DFT results

Calculations on the InBa4O (001) surface in I41/a, No. 88 (film thickness 13.5 Å) with r²SCAN yield an electron work function of 2.0 eV.
With r²SCAN, we obtain for the (001) surface of Mg2La3In4 in C2/m (17.2 Å film) an electron work function of 3.3 eV.
Calculations on the Hf3Co2Ge4 (010) surface in C2/m, No. 12 (film thickness 6.0 Å) with r²SCAN (remark: doubtful) yield an electron work function of 4.4 eV.
Calculations on the (101) surface of Ba5CaMg4 in P4/mmm (12.7 Å film) with r2SCAN+SOC yield an electron work function of 2.7 eV.
With HSE, we obtain for a slab cut parallel to the (110) plane of Pt2Hf3Sc (thickness: approx. 8 Å, indexing: ordered cell, substitution: Li for outermost Sc) an electron work function of 3.5 eV.
Calculations on a slab cut parallel to the (11-20) plane of InSc2S (thickness: approx. 9 Å, indexing: ordered cell, substitution: Se for outermost S) with r²SCAN yield an electron work function of 3.0 eV.
Calculations on the (100) surface of CaAu4Cd2 in I4/mmm (3.5 Å film) with HSE12 yield an electron work function of 4.8 eV.
Calculations on the (001) surface of Hf8Al in I4/mmm (8.5 Å film) with r²SCAN yield an electron work function of 3.9 eV.